r2SCAN predicts that Zr2AlSi (space group Amm2) has an elongation of the equilibrium crystal habit of 1, a Wulff shape flatness of 1.1, an area fraction of the dominant facet family in the Wulff shape of 53 %, a surface energy weighted by Wulff facet area fractions of 1.899 J m-2, a formation energy ΔEf for a 5 nm crystallite of -0.496 eV atom⁻¹ and a sphericity (Wulff construction) of 0.93. r2SCAN predicts that Fe8Al3 (space group R-3m) has an elongation of the equilibrium crystal habit of 1, a Wulff shape flatness of 1, a surface energy weighted by Wulff facet area fractions of 2.20 J m-2, a formation energy ΔEf for a 5 nm crystallite of 0.035 eV atom⁻¹ and a sphericity (Wulff construction) of 0.96. r2SCAN+rVV10 gives In2BiSb (space group I-42d) an elongation of the equilibrium crystal habit of 1.02, a Wulff shape flatness of 1, a surface energy weighted by Wulff facet area fractions of 0.499 J m-2, a formation energy ΔEf for a 5 nm crystallite of 0.025 eV atom⁻¹ and a sphericity (Wulff construction) of 0.94. r2SCAN gives ZrNi4Ir (space group F-43m) an elongation of the equilibrium crystal habit of 1, a Wulff shape flatness of 1, an area fraction of the dominant facet family in the Wulff shape of 49 %, a surface energy weighted by Wulff facet area fractions of 2.358 J m-2, a formation energy ΔEf for a 5 nm crystallite of -0.160 eV atom⁻¹ and a sphericity (Wulff construction) of 0.97. r2SCAN predicts that Ni3O4 (space group Cmmm) has an elongation of the equilibrium crystal habit of 1.14, a Wulff shape flatness of 1.11, a surface energy weighted by Wulff facet area fractions of 1.32 J m-2 and a formation energy ΔEf for a 5 nm crystallite of -1.006 eV atom⁻¹. r2SCAN+rVV10 gives LaHfSbO6 (space group P312) an elongation of the equilibrium crystal habit of 1, a Wulff shape flatness of 1.23, a surface energy weighted by Wulff facet area fractions of 1.26 J m-2, a formation energy ΔEf for a 5 nm crystallite of -2.852 eV atom⁻¹ and a sphericity (Wulff construction) of 0.924. r2SCAN+rVV10 gives RbCu2Se2 (space group I4/mmm) an elongation of the equilibrium crystal habit of 1, a Wulff shape flatness of 1.213, a surface energy weighted by Wulff facet area fractions of 0.42 J m-2, a formation energy ΔEf for a 5 nm crystallite of -0.573 eV atom⁻¹ and a sphericity (Wulff construction) of 0.89. r2SCAN predicts that Hf3Fe2Si3 (space group Cmcm) has an elongation of the equilibrium crystal habit of 1.03, a Wulff shape flatness of 1.191, an area fraction of the dominant facet family in the Wulff shape of 26 %, a surface energy weighted by Wulff facet area fractions of 2.14 J m-2, a formation energy ΔEf for a 5 nm crystallite of -0.440 eV atom⁻¹ and a sphericity (Wulff construction) of 0.94. r2SCAN predicts that W3NiB3 (space group Cmcm) has an elongation of the equilibrium crystal habit of 1.06, a Wulff shape flatness of 1.03, an area fraction of the dominant facet family in the Wulff shape of 30 %, a surface energy weighted by Wulff facet area fractions of 3.149 J m-2, a formation energy ΔEf for a 5 nm crystallite of -0.183 eV atom⁻¹ and a sphericity (Wulff construction) of 0.94. r2SCAN+rVV10 predicts that indium monotelluride (InTe) (space group I4/mmm) has an elongation of the equilibrium crystal habit of 1.16, a Wulff shape flatness of 1, an area fraction of the dominant facet family in the Wulff shape of 43 %, a surface energy weighted by Wulff facet area fractions of 0.357 J m-2, a formation energy ΔEf for a 5 nm crystallite of -0.294 eV atom⁻¹ and a sphericity (Wulff construction) of 0.95. r2SCAN predicts that Ca3Ga2O6 (space group I4/mmm) has an elongation of the equilibrium crystal habit of 1.21, a Wulff shape flatness of 1, an area fraction of the dominant facet family in the Wulff shape of 62 %, a surface energy weighted by Wulff facet area fractions of 0.94 J m-2, a formation energy ΔEf for a 5 nm crystallite of -2.582 eV atom⁻¹ and a sphericity (Wulff construction) of 0.89. r2SCAN predicts that inverse Heusler Mn2CoSi (space group F-43m) has an elongation of the equilibrium crystal habit of 1, a Wulff shape flatness of 1, a surface energy weighted by Wulff facet area fractions of 1.975 J m-2, a formation energy ΔEf for a 5 nm crystallite of -0.144 eV atom⁻¹ and a sphericity (Wulff construction) of 0.96.